## Fe4F13 [Cm]
PBE+U results
V/N: 13.9 A^3/atom

## Cu3Zn(OH)6Cl2 [P-3m1]
r²SCAN+rVV10 results
calculated smallest valence-to-conduction band separation at the same k-point: 1.50 eV

## Ir2Os2Ni [I4/mmm], NM calculation
DFT-r2SCAN results
calculated density: 20.35 g/cm3
E_coh per atom: 6.97 eV/atom
N(E_F): 1.019 per eV per atom

## orthorhombic YMO [Pnma], gap: HSE06, wavelength: 589, thickness: 500
an independent-particle absorption spectrum (r²SCAN+U, shifted to HSE06's gap) results
calculated optical absorption edge minus bandgap: 0.77 eV
index of refraction at 589 nm: 2.38
birefringence value (Δn) at λ = 589 nm: 0.215
observed: YMnO3 (hexagonal, P63cm): refractive index = 4 (far infrared, 15 to 50 cm-1, far-infrared transmission)

## LaHBr [R-3m]
vdW-DF3-opt2 results
V/N: 23.8 A^3/atom

## Pb2K2Se3 [I213]
PBEsol, harmonic results
lowest zone-centre optic phonon wavenumber calculated with PBEsol (negative when imaginary): -15 cm⁻¹
highest Γ-point phonon frequency without LO-TO splitting (PBEsol): 148 cm⁻¹
minimum phonon wavenumber over wave vectors that double the unit cell (DFT-PBEsol, negative when imaginary): -36 cm⁻¹
largest imaginary phonon frequency from PBEsol (shown as negative, 0 if none): -36 cm⁻¹
highest phonon frequency calculated with PBEsol: 161 cm⁻¹

## NaH2F3 [Cmcm]
DFT-PBE results
calculated density: 1.87 g/cm3
decomposition energy (negative if stable): 20 meV/atom
E_coh per atom: 3.54 eV/atom

## AuKCl3 [C2/m]
HSEsol results
V/N: 28.3 A^3/atom

## Hf3GeO8 [Pca21]
DFT-HSE06 results
calculated smallest valence-to-conduction band separation at the same k-point: 5.29 eV
calculated density: 9.54 g/cm3
decomposition energy (negative if stable): 46 meV/atom

## arsenic(III) fluoride [Pna21]
r²SCAN+D4 results
calculated density: 3.53 g/cm3
decomposition energy (negative if stable): -103 meV/atom

## WMgSi2 [P4/mmm]
DFT-r2SCAN results
calculated density: 7.10 g/cm3
decomposition energy (negative if stable): 337 meV/atom
E_coh per atom: 4.67 eV/atom
N(E_F): 0.58 per eV per atom

## thulia [Pmn21]
DFT-r2SCAN results
calculated density: 9.60 g/cm3
observed: Tm2O3 (cubic, Ia-3): density = 8.83 g/cm³ (theoretical density)